lutetium(III) selenide (space group P2_1/m, no. 11) by r2SCAN -> shortest Lu–X distance (X any atom) 2.670 angstrom